scalar-relativistic CCSD(T) run on an isolated pair of neutral Co and Tl atoms, lowest electronic state found, head-on collision, by centre-of-mass energy (remark: not checked against measurements) finished: closest-approach distance at 300 eV = 0.892 Å
scalar-relativistic CCSD(T) run on an isolated pair of neutral Ba and Pb atoms, lowest electronic state found, head-on collision, by centre-of-mass energy (remark: not checked against measurements; lacks spin-orbit coupling, which matters here) finished: closest-approach distance at 1 eV = 2.507 Å, closest-approach distance at 3 eV = 2.276 Å, closest-approach distance at 10 eV = 1.986 Å, closest-approach distance at 30 eV = 1.684 Å, closest-approach distance at 100 eV = 1.345 Å
scalar-relativistic Hartree-Fock run on free pair of neutral gallium and selenium atoms, lowest-energy state found, zero impact parameter, as a function of c.m. collision energy (remark: not checked against measurements) finished: closest-approach distance at 1000 eV = 0.588 Å, closest-approach distance at 3000 eV = 0.4095 Å
scalar-relativistic CCSD(T) run on free pair of neutral arsenic and tantalum atoms, lowest-energy state found, zero impact parameter, as a function of c.m. collision energy (remark: not checked against measurements; lacks spin-orbit coupling, which matters here) finished: closest-approach distance at 1 eV = 1.803 Å, closest-approach distance at 3 eV = 1.741 Å, closest-approach distance at 10 eV = 1.607 Å, closest-approach distance at 30 eV = 1.404 Å, closest-approach distance at 100 eV = 1.136 Å
scalar-relativistic MP2 run on an isolated pair of neutral Si and Pt atoms, lowest electronic state found, head-on collision, by centre-of-mass energy (remark: not checked against measurements; lacks spin-orbit coupling, which matters here) finished: closest-approach distance at 1 eV = 1.575 Å, closest-approach distance at 3 eV = 1.534 Å, closest-approach distance at 10 eV = 1.431 Å, closest-approach distance at 30 eV = 1.268 Å, closest-approach distance at 100 eV = 1.039 Å, closest-approach distance at 300 eV = 0.810 Å
scalar-relativistic LDA run on free pair of neutral niobium and tellurium atoms, lowest-energy state found, zero impact parameter, as a function of c.m. collision energy (remark: not checked against measurements) finished: closest-approach distance at 1000 eV = 0.703 Å, closest-approach distance at 3000 eV = 0.502 Å
scalar-relativistic CCSD(T) run on free pair of neutral fluorine and thallium atoms, lowest-energy state found, zero impact parameter, as a function of c.m. collision energy (remark: not checked against measurements; lacks spin-orbit coupling, which matters here) finished: closest-approach distance at 1 eV = 1.543 Å, closest-approach distance at 3 eV = 1.494 Å, closest-approach distance at 10 eV = 1.380 Å, closest-approach distance at 30 eV = 1.211 Å, closest-approach distance at 100 eV = 0.970 Å
scalar-relativistic Hartree-Fock run on free pair of neutral arsenic and barium atoms, lowest-energy state found, zero impact parameter, as a function of c.m. collision energy (remark: not checked against measurements) finished: closest-approach distance at 1000 eV = 0.678 Å, closest-approach distance at 3000 eV = 0.4767 Å
scalar-relativistic LDA run on an isolated pair of neutral Nb and Ta atoms, lowest electronic state found, head-on collision, by centre-of-mass energy (remark: not checked against measurements; lacks spin-orbit coupling, which matters here) finished: closest-approach distance at 1 eV = 1.632 Å, closest-approach distance at 3 eV = 1.592 Å, closest-approach distance at 10 eV = 1.496 Å, closest-approach distance at 30 eV = 1.350 Å, closest-approach distance at 100 eV = 1.139 Å
scalar-relativistic MP2 run on free pair of neutral gallium and ruthenium atoms, lowest-energy state found, zero impact parameter, as a function of c.m. collision energy (remark: not checked against measurements) finished: closest-approach distance at 1 eV = 1.778 Å, closest-approach distance at 3 eV = 1.690 Å, closest-approach distance at 10 eV = 1.527 Å, closest-approach distance at 30 eV = 1.329 Å, closest-approach distance at 100 eV = 1.076 Å
scalar-relativistic CCSD(T) run on an isolated pair of neutral Sn and La atoms, lowest electronic state found, head-on collision, by centre-of-mass energy (remark: not checked against measurements) finished: closest-approach distance at 1 eV = 2.226 Å, closest-approach distance at 100 eV = 1.292 Å, closest-approach distance at 300 eV = 1.010 Å, closest-approach distance at 1000 eV = 0.742 Å, closest-approach distance at 3000 eV = 0.534 Å
scalar-relativistic CCSD(T) run on free pair of neutral xenon and gold atoms, lowest-energy state found, zero impact parameter, as a function of c.m. collision energy (remark: not checked against measurements) finished: closest-approach distance at 3000 eV = 0.573 Å
scalar-relativistic ωB97M-V run on free pair of neutral silver and tellurium atoms, lowest-energy state found, zero impact parameter, as a function of c.m. collision energy (remark: not checked against measurements) finished: closest-approach distance at 1 eV = 2.008 Å, closest-approach distance at 3 eV = 1.909 Å, closest-approach distance at 10 eV = 1.721 Å, closest-approach distance at 30 eV = 1.497 Å, closest-approach distance at 100 eV = 1.229 Å, closest-approach distance at 300 eV = 0.984 Å
scalar-relativistic LDA run on free pair of neutral niobium and gold atoms, lowest-energy state found, zero impact parameter, as a function of c.m. collision energy (remark: not checked against measurements) finished: closest-approach distance at 1 eV = 1.871 Å, closest-approach distance at 3 eV = 1.801 Å, closest-approach distance at 10 eV = 1.648 Å, closest-approach distance at 30 eV = 1.447 Å, closest-approach distance at 100 eV = 1.194 Å, closest-approach distance at 300 eV = 0.964 Å
scalar-relativistic Hartree-Fock run on free pair of neutral indium and mercury atoms, lowest-energy state found, zero impact parameter, as a function of c.m. collision energy (remark: not checked against measurements) finished: closest-approach distance at 1000 eV = 0.766 Å, closest-approach distance at 3000 eV = 0.562 Å
scalar-relativistic CCSD(T) run on free pair of neutral hafnium and lead atoms, lowest-energy state found, zero impact parameter, as a function of c.m. collision energy (remark: not checked against measurements) finished: closest-approach distance at 300 eV = 1.026 Å
scalar-relativistic ωB97M-V run on free pair of neutral rhodium and tellurium atoms, lowest-energy state found, zero impact parameter, as a function of c.m. collision energy (remark: not checked against measurements) finished: closest-approach distance at 1 eV = 1.913 Å, closest-approach distance at 3 eV = 1.839 Å, closest-approach distance at 10 eV = 1.682 Å, closest-approach distance at 30 eV = 1.480 Å, closest-approach distance at 100 eV = 1.221 Å, closest-approach distance at 300 eV = 0.970 Å
scalar-relativistic MP2 run on free pair of neutral strontium and molybdenum atoms, lowest-energy state found, zero impact parameter, as a function of c.m. collision energy (remark: not checked against measurements) finished: closest-approach distance at 10 eV = 1.668 Å, closest-approach distance at 30 eV = 1.432 Å, closest-approach distance at 100 eV = 1.154 Å, closest-approach distance at 300 eV = 0.908 Å, closest-approach distance at 1000 eV = 0.651 Å, closest-approach distance at 3000 eV = 0.4658 Å
scalar-relativistic r2SCAN run on free pair of neutral manganese and tantalum atoms, lowest-energy state found, zero impact parameter, as a function of c.m. collision energy (remark: not checked against measurements; lacks spin-orbit coupling, which matters here) finished: closest-approach distance at 1 eV = 1.573 Å, closest-approach distance at 3 eV = 1.511 Å, closest-approach distance at 10 eV = 1.391 Å, closest-approach distance at 30 eV = 1.236 Å, closest-approach distance at 100 eV = 1.030 Å
scalar-relativistic ωB97M-V run on free pair of neutral calcium and iodine atoms, lowest-energy state found, zero impact parameter, as a function of c.m. collision energy (remark: not checked against measurements) finished: closest-approach distance at 1 eV = 2.114 Å, closest-approach distance at 3 eV = 2.014 Å, closest-approach distance at 10 eV = 1.800 Å, closest-approach distance at 30 eV = 1.514 Å, closest-approach distance at 100 eV = 1.172 Å, closest-approach distance at 300 eV = 0.873 Å
scalar-relativistic PBE0 run on free pair of neutral silver and lanthanum atoms, lowest-energy state found, zero impact parameter, as a function of c.m. collision energy (remark: not checked against measurements) finished: closest-approach distance at 1 eV = 2.142 Å, closest-approach distance at 3 eV = 1.994 Å, closest-approach distance at 10 eV = 1.748 Å, closest-approach distance at 30 eV = 1.495 Å, closest-approach distance at 100 eV = 1.216 Å, closest-approach distance at 300 eV = 0.980 Å
scalar-relativistic CCSD(T) run on free pair of neutral zirconium and tantalum atoms, lowest-energy state found, zero impact parameter, as a function of c.m. collision energy (remark: not checked against measurements; lacks spin-orbit coupling, which matters here) finished: closest-approach distance at 1 eV = 1.770 Å, closest-approach distance at 3 eV = 1.708 Å, closest-approach distance at 10 eV = 1.580 Å, closest-approach distance at 30 eV = 1.400 Å, closest-approach distance at 100 eV = 1.161 Å
scalar-relativistic ωB97M-V run on free pair of neutral manganese and rubidium atoms, lowest-energy state found, zero impact parameter, as a function of c.m. collision energy (remark: not checked against measurements) finished: closest-approach distance at 1000 eV = 0.574 Å, closest-approach distance at 3000 eV = 0.3964 Å
scalar-relativistic PBE0 run on free pair of neutral magnesium and yttrium atoms, lowest-energy state found, zero impact parameter, as a function of c.m. collision energy (remark: not checked against measurements) finished: closest-approach distance at 1 eV = 2.362 Å, closest-approach distance at 3 eV = 2.063 Å, closest-approach distance at 10 eV = 1.663 Å, closest-approach distance at 30 eV = 1.330 Å, closest-approach distance at 100 eV = 0.994 Å, closest-approach distance at 300 eV = 0.717 Å